[r²SCAN] BaAu₂AlGa (space group Pmm2), +1.2% [010]/[001] shear strain: mean NN distance = 2.811 Å, shortest Au nearest-neighbour distance = 2.618 Å, first-shell Au bond distance (max.) = 2.711 Å
[GGA-PBEsol] LaTaN₂O (space group Fmmm), under uniaxial strain of -1.5% in the [100] direction: calculated band gap = 0.64 eV [expt.: unstrained LaTaN2O (perovskite): optical gap 2.0 eV (powder, from absorption onset wavelength, diffuse reflectance)]
[GGA-PBEsol] Cd₆Cu (space group R3̄): bulk modulus = 52 GPa
[GGA-PBEsol] YPd (space group Cmcm), in the YCu lattice: DOS within ~0.2 eV of EF = 0.654 states/eV per atom, Fermi velocity averaged over the Fermi surface = 4.876 10⁵ m/s, G_Hill = 32.75 GPa, aggregate Young's modulus Y (VRH) = 89.37 GPa, isotropic Poisson ratio (VRH) = 0.364, longitudinal sound speed in the polycrystalline material = 4.430 km s⁻¹